First-principles data

| crystal | symmetry | case | method | remark | result |
|---|---|---|---|---|---|
| cubic La3Au3Bi4 | I-43d, #220 | bismuth self-interstitial (Bi_{i}) | r2SCAN+rVV10 with HSE06 band edges | - | zero phonon line (hole capture at charge +1) 0.42 eV; relaxation energy (hole capture at charge +1) 0.11 eV; emission peak if radiative (hole capture at charge +1) 0.31 eV; emission width at 300 K (hole capture at charge +1) 0.18 eV |
| rhombohedral Ba2NH | R-3m, #166 | nitrogen-site vacancy (V_{N}) | r2SCAN with HSE06 band edges | further charges may be stable | emission width at 300 K (hole capture at charge +1) 0.36 eV |